{"compound": "tetragonal GeO2", "system": "Tc_{Ge}, charge +2, spin 1/2, about D2h symmetry, nucleus: Tc with 6 O at 1.88 Å, part of the defect and with the most spin", "method": "r2SCAN on HSE06 geometries", "remark": "not checked against measurements; the sign means little, as η is near 1", "⁹⁹Tc nuclear quadrupole coupling constant (NQCC), eQV_zz/h [MHz]": -34.2}